Calculated properties

Calculations on a (10-10) film of RuAl2 (about 15 Å thick ({211} on the underlying cubic axes)) with r²SCAN (remark: doubtful) yield an electronic DOS in a window of about ±0.2 eV centered on the Fermi energy of 0.526 states/eV per atom.

Calculations on the (10-11) rhombohedral GST124 surface in R-3m (d_slab = 11.0 Å) with GGA-PBEsol (remark: doubtful) yield an electronic DOS in a window of about ±0.2 eV centered on the Fermi energy of 0.295 states/eV per atom.